compound  symmetry  functional  remark  result
tetragonal Ir1 Si3 Sr1  No. 107  r²SCAN, for the best-conducting or the mean polarisation  above a zero of ε1 at 1.92 eV that is too damped to count  energy of the lowest plasmon for the best-conducting or the mean polarisation 16.39 eV
ZrNbSb  Pnma  r²SCAN, from the optical spectrum  -  plasma energy of the free electrons 2.95 eV